First-principles data

r2SCAN meta-GGA run on Si₅C₄Ge (Imm2, orthorhombic), -1.5% isotropic strain within the (001) plane finished: mean atomic volume = 12 A^3/atom
PET-MAD-S 1.6 (machine-learned potential) run on RuCoNiGe6 (P3m1) finished: mean atomic volume = 15 A^3/atom
DFT (PBEsol) run on HfZrSi2 (P21/c), +3% uniaxial strain along [001], other dimensions held finished: average nearest-neighbor distance = 2.581 Å, minimum distance from Hf to its nearest neighbors = 2.715 Å, first-shell Hf bond distance (max.) = 2.910 Å
DFT (PBE) run on VF2 (P42/mnm), -1% biaxial strain in the (001) plane (remark: without LO-TO splitting) finished: ω_max(Γ) = 466 cm^-1
DFT (PBE) run on Mn₂PtPd (P4/mmm, tetragonal) (remark: not the ground state; doubtful) finished: formation energy = -0.3 eV/atom
DFT-LDA run on CdHgSe₂ (P4̄m2, tetragonal), under 1 GPa finished: volume change = -1.638 %
MACE-MPA-0 (machine-learned potential) run on B₂PN, 2D slab, -1.5% in-plane biaxial strain (remark: doubtful: it relaxed to a cell whose proportions differ from the given one's by over 8%) finished: strain-induced change in total energy = 8.697 meV/atom, mean normal membrane stress (tension positive) = -2.755 N/m
r2SCAN meta-GGA run on Pb₂SiC (Cm, monoclinic) finished: DOS within ~0.2 eV of EF = 0.359 states/eV per atom
DFT (PBEsol) run on Ta4WC5 (R-3m) (remark: doubtful: it includes the strain energy of another functional's geometry) finished: formation energy = -0.5 eV/atom
PET-OMat-S (machine-learned potential) run on Ga₂SeS, 2D slab, -1% in-plane biaxial strain (remark: without LO-TO splitting) finished: ω_max(Γ) = 327 cm^-1
rigid-ion Morse (force field) run on BaSr₂Zr₃O₉ (P3̄m1, trigonal) finished: C44 = 129.6 GPa, polycrystalline Poisson's ratio ν (Hill average) = 0.264, vL (polycrystal) = 7.536 km/s, isotropic aggregate VS = 4.268 km/s, Debye temperature derived from elastic moduli = 579.2 K
DFT (PBEsol) run on defect chalcopyrite CdAl₂S₄, +2.4% isotropic strain within the (110) plane finished: average electron effective mass = 0.26 m0